Simulation summary

non-crystalline In–Ga–Zn oxide with [In]:[Ga]:[Zn] = 1:1:4, O atom (bonded to 1 In, 1 Ga and 1 Zn; 3.15 Å from the defect) at interstitial H (charge -1; as a hydroxyl; nearest metals Ga at 2.4 Å, Zn at 2.5 Å, Zn at 2.6 Å, Ga at 2.8 Å and Ga at 3.0 Å) / HSE06 on r2SCAN geometries (remark: such values missed their lab check; a learned potential made the glass; it may ionize in a larger cell; metals trap two of the electrons, and in HSE06 such forms are almost never as stable as charge +1) / C_Q(¹⁷O): 5.49 MHz
amorphous Ga2O3, O atom (bonded to 4 Ga; 2.95 Å from the defect) at an O vacancy holding one H (charge +1; as H on metal; the missing O was bonded to 3 Ga; nearest metals Ga at 1.7 Å, Ga at 1.9 Å, Ga at 2.5 Å, Ga at 3.1 Å and Ga at 3.5 Å) / HSE06 on r2SCAN geometries (remark: such values missed their lab check; a learned potential made the glass) / C_Q(¹⁷O): 2.63 MHz
non-crystalline InGaZnO4 formed by cooling at 3 kelvin per picosecond, O atom (bonded to 1 In, 1 Ga and 2 Zn at 1.80 to 2.23 Å), defect-free, quenched sample 8 / r2SCAN with semicore states (remark: such values missed their lab check; a learned potential made the glass) / C_Q(¹⁷O): -2.67 MHz
a-In2O3, O atom (bonded to 3 In; to 4 In without the defect; 3.66 Å from the defect) at an O vacancy holding two H (charge +2; as one H on metal and a hydroxyl; the missing O was bonded to 4 In; nearest metals In at 2.1 Å, In at 2.5 Å, In at 2.8 Å, In at 2.9 Å and In at 3.5 Å) / LAK on r2SCAN geometries (remark: such values missed their lab check; a learned potential made the glass) / C_Q(¹⁷O): 2.07 MHz
a-GaZnO (Ga:Zn = 1:5), O atom (bonded to 1 Ga and 2 Zn at 1.85 to 1.91 Å), defect-free, quenched sample 2 / DFT-r2SCAN (remark: such values missed their lab check; a learned potential made the glass) / C_Q(¹⁷O): 5.15 MHz / EFG asymmetry parameter η: 0.77
non-crystalline In–Ga–Zn oxide with [In]:[Ga]:[Zn] = 3:1:2, O atom (bonded to 2 In and 1 Ga; 3.04 Å from the defect) at an O vacancy holding two H (charge +2; as one H on metal and a hydroxyl; the missing O was bonded to 4 In; nearest metals In at 2.0 Å, In at 2.2 Å, In at 2.3 Å, In at 2.5 Å and Ga at 3.5 Å) / HSE06 on r2SCAN geometries (remark: such values missed their lab check; a learned potential made the glass; includes a lasting rearrangement of the glass) / C_Q(¹⁷O): 4.69 MHz
a-InGaO (In:Ga = 3:1), O atom (bonded to 4 In; 3.21 Å from the defect) at an O vacancy holding one H (charge -1; as H on metal; the missing O was bonded to 2 In and 2 Ga; nearest metals Ga at 2.0 Å, In at 2.2 Å, In at 2.4 Å, Ga at 2.5 Å and Ga at 3.3 Å) / HSE06 on r2SCAN geometries (remark: such values missed their lab check; a learned potential made the glass; it may ionize in a larger cell; metals trap two of the electrons, and in HSE06 such forms are almost never as stable as charge +1; includes a lasting rearrangement of the glass) / C_Q(¹⁷O): 1.61 MHz
a-InZnO (In:Zn = 1:3), O atom (bonded to 2 In and 2 Zn at 1.96 to 2.15 Å), defect-free, quenched sample 3 / DFT-r2SCAN (remark: such values missed their lab check; a learned potential made the glass) / C_Q(¹⁷O): 2.12 MHz / EFG asymmetry parameter η: 0.65
non-crystalline In–Ga–Zn oxide with [In]:[Ga]:[Zn] = 3:1:1, O atom (bonded to 1 In and 2 Ga; 3.01 Å from the defect) at interstitial H (charge +1; as a hydroxyl; nearest metals Ga at 2.4 Å, Zn at 2.7 Å, Zn at 2.8 Å, Zn at 2.9 Å and Ga at 3.0 Å) / LAK on r2SCAN geometries (remark: such values missed their lab check; a learned potential made the glass) / C_Q(¹⁷O): 5.39 MHz
non-crystalline In–Ga–Zn oxide with [In]:[Ga]:[Zn] = 5:1:6, O atom (bonded to 2 In and 2 Zn; 3.77 Å from the defect) at interstitial H (charge -1; as a hydroxyl; nearest metals In at 2.5 Å, In at 2.6 Å, Zn at 2.6 Å, Zn at 2.7 Å and In at 2.9 Å) / HSE06 on r2SCAN geometries (remark: such values missed their lab check; a learned potential made the glass; it may ionize in a larger cell; metals trap two of the electrons, and in HSE06 such forms are almost never as stable as charge +1; includes a lasting rearrangement of the glass) / C_Q(¹⁷O): 3.33 MHz
amorphous In-Ga-Zn oxide (In:Ga:Zn = 1:3:6), O atom (bonded to 2 Ga and 1 Zn; to 2 Ga and 2 Zn without the defect; 2.80 Å from the defect) at an O vacancy (charge 0; the missing O was bonded to 1 Ga and 2 Zn; nearest metals Ga at 1.5 Å, Zn at 1.6 Å, Zn at 2.6 Å, Ga at 2.9 Å and Zn at 3.7 Å) / LAK on r2SCAN geometries (remark: such values missed their lab check; a learned potential made the glass; includes a lasting rearrangement of the glass) / C_Q(¹⁷O): 3.93 MHz
a-InZnO (In:Zn = 1:1), O atom (bonded to 3 In and 1 Zn at 2.13 to 2.19 Å), defect-free, quenched sample 1 / LAK on r2SCAN geometries (remark: such values missed their lab check; a learned potential made the glass) / C_Q(¹⁷O): 2.69 MHz